Computed values

formula  space group  case  method  result
Ba3P  P63/mcm  at 6 GPa  r2SCAN  atomic volume 34 Å³/atom
BiGaInP  #25  -  PBEsol  formation energy 0.0 eV atom⁻¹